First-principles data

Crystal	Symmetry	Case	Method	Remark	Result	measured
CdHf4N3	P63/mmc	-	r²SCAN	-	modulus of rigidity 101 GPa; Young's modulus E 257 GPa	-
Janus SnSeS	-	-	HSE06	-	calculated Eg (direct) 2.19 eV	-
Sn2Te3	R-3m	-	r2SCAN+rVV10	-	heat of formation -0.24 eV/atom	-
CuAu-type CuGaTe2	-	-	r²SCAN	-	modulus of rigidity 28 GPa; Young's modulus E 71 GPa	CuGaTe2 (chalcopyrite, I-42d): Young's modulus = 60.4 GPa (ultrasound)
intermetallic CsHgBi	P6_3/mmc	-	r2SCAN+rVV10	-	crystallographic density Dx 7.16 g/cm^3; E_compound − E_competing phases -34 meV atom⁻¹; crystal binding energy relative to isolated atoms 1.75 eV/atom; DOS at the Fermi level 0.07 per eV per atom	-
Zr2As3Se	P-4m2	ISPIN = 1	r²SCAN	-	heat of formation -0.91 eV/atom	-
sodalite-type Ca4Al6O13(110) surface	-	-	r2SCAN+rVV10	-	ionization potential 4.81 eV	-
scandium indium selenide (Sc2InSe4)	Cmcm	-	r2SCAN+rVV10	-	modulus of rigidity 31 GPa; Young's modulus E 79 GPa	-
intermetallic CaMgPd	Pnma	-	r2SCAN+rVV10	-	magnetic moment 0.00 μ_B/atom	-
CeNi2GeN	Cmcm	-	r²SCAN	-	crystallographic density Dx 8.30 g/cm^3; E_compound − E_competing phases -14 meV atom⁻¹; crystal binding energy relative to isolated atoms 5.24 eV/atom; DOS at the Fermi level 0.47 per eV per atom	-
cesium manganese arsenide (Cs2MnAs2)	Ibam	-	r²SCAN	-	heat of formation -0.54 eV/atom	-
lithium manganese nitride (Li2MnN2)	Ibam	-	r²SCAN	-	crystallographic density Dx 3.21 g/cm^3; E_compound − E_competing phases -7 meV atom⁻¹	-
yttrium aluminum vanadium oxide (Y8Al7VO24)	P-1	-	r2SCAN0	the magnetic order is undecided	site magnetic moment (max.) 1.51 Bohr magnetons; Js 0.06 T	-
Fe4Pd5	I4/mmm	-	r²SCAN	-	cell volume per atom 13.9 Å3/atom	-
YBiTe3	P21/m	-	r2SCAN+D4	-	heat of formation -0.95 eV/atom	-
titanium molybdenum nitride (TiMoN2)	P-6m2	(10-11) facet	r²SCAN	-	surface energy γ 1.82 J/m2	-
CoOs7	P-6m2	-	r²SCAN	-	cell volume per atom 13.6 Å3/atom	-
Ti2Cu	I4/mmm	neutral Cu vacancy, Cu-rich	r²SCAN	-	formation enthalpy 1.27 eV	-
mercury aluminum telluride (HgAl2Te4)	I-4	-	derived from a search for surface states (r2SCAN+rVV10)	may differ on a face or cut of like energy	surface-to-bulk band gap ratio (semilocal DFT) 75 %	-
intermetallic LaNi2Al3	P6/mmm	-	r²SCAN	-	heat of formation -0.59 eV/atom	-
TiTa6Mo5	Cmmm	-	r²SCAN	-	heat of formation -0.15 eV/atom	-
intermetallic CoAl2(331) surface	Fm-3m	ISPIN = 1	r²SCAN	-	electron work function 4.43 eV	-
intermetallic LaTi2Rh2	I4/mmm	-	r²SCAN	-	modulus of rigidity 26 GPa; Young's modulus E 74 GPa	-
lead telluride (Pb2Te3)	C2/c	-	HSE06	-	calculated Eg (direct) 0.84 eV	-
V2Mo13	P-1	(113) surface	r²SCAN	-	surface energy γ 3.06 J/m2	-
η-W3Fe3C(111) surface	-	-	RPBE	on the WFe side of (111), C nearest to Fe and W, O to Fe, at a higher saddle than the lowest, with the bond at 1.23 Å	CO dissociation TS energy (RPBE) -1.22 eV	-
nickel tantalum oxide (NiTaO4)	P2/c	-	r²SCAN	-	heat of formation -2.18 eV/atom	-
Ba3Nb5O15	P4/mbm	(101) surface	r²SCAN	-	electron work function 2.88 eV	-
potassium yttrium copper sulfide (KY2CuS4)	Cmcm	-	r²SCAN	-	crystallographic density Dx 3.73 g/cm^3; crystal binding energy relative to isolated atoms 5.03 eV/atom	-
intermetallic ZrRh2Au(111) surface	P4/mmm	sites: 1	RPA, on RPBE's structures	-	RPA adsorption energy of CO -1.82 eV	-
VZn2	I4/mmm	-	r²SCAN	-	B0 111 GPa	-
Li2Ga2GeS6	Fdd2	-	r²SCAN	-	optical dielectric constant calculated with r2SCAN 4.65	-